{"compound": "Ca2GeS4", "space_group": "P21/m", "system": "+2.4% uniaxial strain along [001]", "method": "hybrid DFT (HSE06)", "longest Ca–X distance (X = first-shell neighbor) [angstrom]": 3.016, "avg. transverse strain εT [%]": -0.619}
{"compound": "Ti4IrCo", "space_group": "P4/mmm, tetragonal", "system": "[100], [001] shear strain component = +3.6%", "method": "DFT (r2SCAN)", "remark": "doubtful", "largest single-site spin moment (m_max) [Bohr magnetons]": 1.098}
{"compound": "Rh3Co4Ni", "space_group": "Pmm2, orthorhombic", "method": "DFT (r2SCAN)", "ΔEf [eV per atom]": 0.0}
{"compound": "L12 CrPd3", "method": "r2SCAN+rVV10", "magnetic moment per atom [μ_B/atom]": 0.0}
{"compound": "MnBr2", "space_group": "C2/m", "method": "PBEsol+SOC", "largest single-site spin moment (m_max) [Bohr magnetons]": 4.382, "highest atom-resolved orbital moment mL in absolute value [Bohr magnetons]": 0.012, "experiment": "MnBr2 (CdI2 type, P-3m1): ordered moment = 5 μB (for Mn)"}
{"compound": "SnTaPt2Se8", "space_group": "P2/m, monoclinic", "method": "r2SCAN+rVV10", "avg. NN distance at the Ta site (6 neighbors) [angstrom]": 2.603}
{"compound": "Co3Pt", "space_group": "I4/mmm, tetragonal", "system": "-3% axial strain in the [001] direction", "method": "BEEF-vdW", "near-Fermi-level density of states (DOS, window half-width ≈ 0.2 eV) [states/eV per atom]": 1.067, "near-EF spin polarization [%]": -74.94, "largest single-site spin moment (m_max) [Bohr magnetons]": 1.763}
{"compound": "AsP3", "space_group": "R3m, rhombohedral", "system": "-1.5% equibiaxial strain in (0001)", "method": "rev-vdW-DF2", "remark": "doubtful: it relaxed to a cell whose proportions differ from the given one's by over 8%", "theoretical bandgap energy [eV]": 0.0}
{"compound": "Mn2FeCo", "space_group": "Amm2, orthorhombic", "method": "DFT (r2SCAN)", "longest Co–X distance (X = first-shell neighbor) [angstrom]": 2.508}
{"compound": "BaAg2GeSSe3", "space_group": "Cm, monoclinic", "method": "DFT (PBEsol)", "near-Fermi-level density of states (DOS, window half-width ≈ 0.2 eV) [states/eV per atom]": 0.011}
{"compound": "VRh", "space_group": "Pmma, orthorhombic", "method": "DFT (r2SCAN)", "near-Fermi-level density of states (DOS, window half-width ≈ 0.4 eV) [states/eV per atom]": 1.074, "VRH shear modulus G [GPa]": 80.56, "Young's modulus E in the Hill approximation [GPa]": 218.4, "Voigt-Reuss-Hill Poisson ratio ν_VRH": 0.355, "polycrystalline P-wave velocity [km s⁻¹]": 6.134, "S-wave velocity of the polycrystalline material [km s⁻¹]": 2.906}
{"compound": "Mg2ZrGeO6", "space_group": "R3, rhombohedral", "method": "MACE-MPA-0 (machine-learned potential)", "remark": "without LO-TO splitting", "ω_max(Γ) [cm⁻¹]": 704}
{"compound": "Ni5Al3", "space_group": "Cmmm, orthorhombic", "method": "vdW-DF-C09", "remark": "doubtful: it includes the strain energy of another functional's geometry", "ΔEf [eV per atom]": -0.6}
{"compound": "FeCo2PtN", "space_group": "P4/mmm, tetragonal", "method": "SevenNet-0 (machine-learned potential)", "B0 [GPa]": 189}
{"compound": "HfTiV2Ge2", "space_group": "I4mm, tetragonal", "method": "DFT (r2SCAN)", "length of lattice vector a [angstrom]": 3.650, "unit-cell parameter c [angstrom]": 14.18, "calculated density [g cm⁻³]": 8.323, "mean nearest-neighbour distance [angstrom]": 2.616}
{"compound": "Nb2MnFeIr2Al2", "space_group": "P-4m2", "system": "-0.75% biaxial strain in the (001) plane", "method": "DFT (LDA)", "magnetic moment per atom [μ_B/atom]": 0.1}